First-principles data

According to r2SCAN, BaO$_2$ (Pnma) has a √⟨u²⟩ per Cartesian component for Ba at 298 K of 0.091 Å and a √⟨u²⟩ per Cartesian component for O at 298 K of 0.114 Å.
According to r2SCAN, Li$_2$SrSnS$_4$ (I$\bar{4}$2m) has a √⟨u²⟩ per Cartesian component for Li at 298 K of 0.148 Å, a √⟨u²⟩ per Cartesian component for Sr at 298 K of 0.115 Å, a √⟨u²⟩ per Cartesian component for Sn at 298 K of 0.096 Å and a √⟨u²⟩ per Cartesian component for S at 298 K of 0.111 Å.
According to r²SCAN+U, Rb$_2$NaMoF$_6$ (Fm$\bar{3}$m) has a √⟨u²⟩ per Cartesian component for Rb at 298 K of 0.130 Å, a √⟨u²⟩ per Cartesian component for Na at 298 K of 0.101 Å, a √⟨u²⟩ per Cartesian component for Mo at 298 K of 0.084 Å and a √⟨u²⟩ per Cartesian component for F at 298 K of 0.146 Å.
At the r²SCAN+rVV10 level, BaLaCuTe3 (Pnma) shows a √⟨u²⟩ per Cartesian component for Ba at 298 K of 0.120 Å, a √⟨u²⟩ per Cartesian component for La at 298 K of 0.104 Å, a √⟨u²⟩ per Cartesian component for Cu at 298 K of 0.146 Å and a √⟨u²⟩ per Cartesian component for Te at 298 K of 0.107 Å.
According to r2SCAN, Li$_4$(OH)$_3$Cl (P2$_1$/m) has a √⟨u²⟩ per Cartesian component for Li at 298 K of 0.142 Å, a √⟨u²⟩ per Cartesian component for O at 298 K of 0.131 Å, a √⟨u²⟩ per Cartesian component for H at 298 K of 0.197 Å and a √⟨u²⟩ per Cartesian component for Cl at 298 K of 0.142 Å.
At the r²SCAN+U level, Ba$_2$LaMoO$_6$ (P2$_1$/c) shows a √⟨u²⟩ per Cartesian component for Ba at 298 K of 0.101 Å, a √⟨u²⟩ per Cartesian component for La at 298 K of 0.073 Å, a √⟨u²⟩ per Cartesian component for Mo at 298 K of 0.063 Å and a √⟨u²⟩ per Cartesian component for O at 298 K of 0.119 Å.
According to r²SCAN+rVV10, CsI (Fm$\bar{3}$m) has a √⟨u²⟩ per Cartesian component for Cs at 298 K of 0.208 Å and a √⟨u²⟩ per Cartesian component for I at 298 K of 0.213 Å.
According to r2SCAN, matlockite-type GdOCl has a √⟨u²⟩ per Cartesian component for Gd at 298 K of 0.074 Å, a √⟨u²⟩ per Cartesian component for O at 298 K of 0.080 Å and a √⟨u²⟩ per Cartesian component for Cl at 298 K of 0.108 Å.
According to r²SCAN+rVV10, AlSiTe (R$\bar{3}$m) has a √⟨u²⟩ per Cartesian component for Al at 298 K of 0.107 Å, a √⟨u²⟩ per Cartesian component for Si at 298 K of 0.095 Å and a √⟨u²⟩ per Cartesian component for Te at 298 K of 0.105 Å.
At the r2SCAN level, SrGd$_2$O$_4$ (Pnma) shows a √⟨u²⟩ per Cartesian component for Sr at 298 K of 0.084 Å, a √⟨u²⟩ per Cartesian component for Gd at 298 K of 0.068 Å and a √⟨u²⟩ per Cartesian component for O at 298 K of 0.087 Å.
According to r2SCAN, sulvanite (Cu$_3$VS$_4$) has a √⟨u²⟩ per Cartesian component for Cu at 298 K of 0.111 Å, a √⟨u²⟩ per Cartesian component for V at 298 K of 0.077 Å and a √⟨u²⟩ per Cartesian component for S at 298 K of 0.095 Å.
At the r2SCAN level, BaCuV$_2$O$_7$ (Pnma) shows a √⟨u²⟩ per Cartesian component for Ba at 298 K of 0.093 Å, a √⟨u²⟩ per Cartesian component for Cu at 298 K of 0.082 Å, a √⟨u²⟩ per Cartesian component for V at 298 K of 0.079 Å and a √⟨u²⟩ per Cartesian component for O at 298 K of 0.112 Å.